Simulation summary

We ran PBEsol on tetragonal (P42/nmc) HfO2 with Sc on 12.5% of the cation sites and Nb on 12.5% of the cation sites (stress-free, one quasi-random Hf24Sc4Nb4O64 cell) (remark: not checked against measurements) and found that its shortest edge of the pseudocubic cell is 5.039 Å, its middle edge of the pseudocubic cell is 5.043 Å and its longest edge of the pseudocubic cell is 5.175 Å.

When the reaction Ru(EtCp)(dmpd) → C14H19Ru* + H* (by C-H scission; Ru(EtCp)(dmpd) = (2,4-dimethylpentadienyl)(ethylcyclopentadienyl)ruthenium) on bare Cu(111) (0.88 nm² cell, gas at 10 Pa) is calculated with transition-state theory on r²SCAN+rVV10 (remark: this method missed its lab check on sticking probabilities; crowded by its periodic images), the Arrhenius activation energy of the reaction from the adsorbed state (250 °C) is 0.92 eV, the log10 of the prefactor of the reaction from the adsorbed state in s⁻¹ (250 °C) is 12.5, the log10 of the rate constant of the reaction from the adsorbed state in s⁻¹ (250 °C) is 3.7, the log10 of the reverse rate constant in s⁻¹ (250 °C) is 4.5 and the log10 of the reaction probability per collision (250 °C) is -3.1.

When SiHI₂* dissociation to SiI₂* + H* on Ni-terminated δ-Ni₂Si(100) (cell axes ordered b < a < c) is calculated with harmonic transition-state theory on rev-vdW-DF2 (remark: this method missed its lab check on barriers), the log10 of the forward rate constant in s⁻¹ (200 °C) is 9.6, the log10 of the forward rate constant in s⁻¹ (300 °C) is 10.2 and the log10 of the forward rate constant in s⁻¹ (400 °C) is 10.7.

When the acidic hydrolysis of Si(NHSiH₃)(OSiH₃)(OH)-OSiH₃ (a SiON cluster model) at the Si-O bond by H₃O⁺ in aqueous solution (3 additional explicit H₂O, etchant at 1 mol L⁻¹, associative reaction path) is calculated with B3LYP-D4/C-PCM (remark: this method missed its lab check), the Gibbs energy rise at 25 °C (between the two points that set ωB97M-V's barrier) is 66.1 kJ/mol.

When the reaction AlCl₃* + ScBr₃* → AlBrCl₃* + ScBr₂* on the Al/Sc-terminated Al₃Sc(111) surface is calculated with harmonic transition-state theory on r²SCAN+rVV10//rev-vdW-DF2 (remark: the same calculation in rev-vdW-DF2 missed its lab check on barriers; only an estimate, as no saddle converged; further bonds break past the saddle), the log10 of the forward rate constant in s⁻¹ (200 °C, per site at unit coverages) is -2.0, the log10 of the forward rate constant in s⁻¹ (300 °C, per site at unit coverages) is 0.7 and the log10 of the forward rate constant in s⁻¹ (400 °C, per site at unit coverages) is 2.6.

We ran r²SCAN + Landauer transport on the CsCl-type RhAl(110) / about 10 Å of melt-quenched TaN / CsCl-type RhAl(110) junction (the lowest in energy of 3 small samples, listed from the bottom up, close-packed rows parallel) (remark: this method missed its lab check on sharp joins of pure metals; a learned potential made the glass) and found that its specific resistance is 10.5 fΩ m², its mean electron reflection probability is 81.4 % and its Landauer conductance per area is 0.07729 ×10¹⁵ S/m².

When an O atom (bonded to 1 In and 2 Ga; to 1 In, 1 Ga and 1 Zn without the defect; 2.55 Å from the defect) at an O vacancy holding one H (charge -1; as H on metal; the missing O was bonded to 1 In, 1 Ga and 1 Zn; nearest metals Zn at 1.5 Å, Ga at 1.9 Å, In at 2.2 Å, Zn at 2.7 Å and In at 3.1 Å) in low-density amorphous InGaZnO₄ (5.24 g/cm³) is calculated with r²SCAN (remark: not checked against measurements; a learned potential made the glass; metals trap two of the electrons, and in HSE06 such forms are almost never as stable as charge +1; without the cell's charged background, about 0.2 eV higher per unit of positive charge; with the core hole its sign may differ), the initial-state O 1s binding-energy shift (relative to its element's mean in the defect-free film) is -0.10 eV and the initial-state O 1s binding-energy shift (relative to the same atom without the defect) is -0.40 eV.

When (tert-butyl)(dimethylamino)dimethylsilane adsorbed on OH-terminated amorphous HfO₂ (6.7 OH nm⁻²) (A = 1.19 nm² per cell) is calculated with transition-state theory on HSE06-D3(BJ)//r²SCAN+rVV10 (remark: not checked against measurements; one patch of a glass that a learned potential made), the Arrhenius activation energy of molecular desorption (250 °C) is 1.22 eV, the log10 of the rate constant of molecular desorption in s⁻¹ (150 °C) is 4.8, the log10 of the rate constant of molecular desorption in s⁻¹ (250 °C) is 7.6, the log10 of the rate constant of molecular desorption in s⁻¹ (350 °C) is 9.5 and the log10 of the rate constant of molecular desorption in s⁻¹ (450 °C) is 10.8.

When B-doped wurtzite AlN with B on 8.33% of cation sites (0 GPa, Al₄₄B₄N₄₈ quasirandom supercell, single configuration, one polar domain) is calculated with r²SCAN (remark: not checked against measurements), the elastic constant C11 is 422 GPa, the elastic constant C12 is 141 GPa, the elastic constant C13 is 111 GPa, the elastic constant C33 is 394 GPa and the elastic constant C44 is 128 GPa.

We ran rev-vdW-DF2 on RuCp2 adsorbed on Ru(0001) precovered with 7.5 H per nm² (in-plane cell area 1.59 nm²) and found that its shortest bond from adsorbate C to surface Ru is 2.38 Å, its longest Ru-C bond length within the adsorbate is 2.21 Å and its longest C-C bond length within the adsorbate is 1.46 Å.

When an O atom (bonded to 1 In, 1 Ga and 1 Zn; 3.81 Å from the defect) at an O vacancy holding two H (charge 0; as two H on metals; the missing O was bonded to 1 In, 2 Ga and 1 Zn; nearest metals Ga at 1.8 Å, Ga at 2.1 Å, In at 2.1 Å, Zn at 2.6 Å and Zn at 3.6 Å) in a-In–Ga–Zn–O with cation ratio In:Ga:Zn = 1:2:1 is calculated with r²SCAN (remark: such values missed their lab check; a learned potential made the glass; the sign means little, as η is near 1), the quadrupole coupling C_Q of ¹⁷O is 4.21 MHz and the field-gradient asymmetry η is 0.99.

We ran one-shot HSE06 on r²SCAN+rVV10 orbitals and geometries on a free-standing (100) film of 6 cation layers cut from body-centred tetragonal (P42/mnm) GaN (indexed on a 5.5 × 5.5 × 3.2 Å cell, 2×1 cell, with 2 HF taken up on each face per 35 Å² cell) (remark: not checked against measurements; sensitive to the arrangement of H; the k-mesh can miss a band edge) and found that its electron affinity (from the bulk band edge, mean of both faces) is 5.48 eV.